Formula; Space group; System; Method; Result; experiment
ordered Sn0.25Ge0.75S; -; two-dimensional crystal; MACE-MPA-0 (machine-learned potential); enthalpy of mixing from the two-dimensional end members GeS and SnS of the same structure type -0.297 meV per atom; -
2H-SiC; -; (10-10) slab, 10.7-Å-thick slab passivated with hydrogen; HSEsol; IP 5.6 eV; -
rutile ZnF2; P42/mnm; neutral O interstitial, 24-atom cell; HSE06; "computed maximum gap around the Fermi energy 5.813 eV; computed HOMO-LUMO gap 5.813 eV"; undoped ZnF2 (P42/mnm): band gap = 7.0 eV
SnSi5; No. 8; -; PBE0@PBE; computed bandgap 1.5 eV; -